{"formula": "clean W(110) vs. a-Si3N4 bearing 4.3 NH2/nm² and 4.3 NH/nm²", "case": "initial uptake of tricarbonyl(cycloheptatriene)molybdenum after the inhibitor acetic acid (100 Pa; a full layer wherever it stays), precursor pressure at the surface 10 Pa", "xc": "transition-state theory on r2SCAN+rVV10 (no better than guessing on published processes)", "remark": "this method missed its lab check on sticking probabilities; first steps on ideal surfaces, not a film's selectivity; one patch of a glass that a learned potential made; the slab has a lower form; this approach missed its lab check on selectivity; uptake on Si3N4 is rough; uptake on W(110) is rough", "log10 of the relative uptake rate on W(110) versus Si3N4 at 150 °C": -2.9, "log10 of the relative uptake rate on W(110) versus Si3N4 at 250 °C": -3.0, "log10 of the relative uptake rate on W(110) versus Si3N4 at 350 °C": -3.1}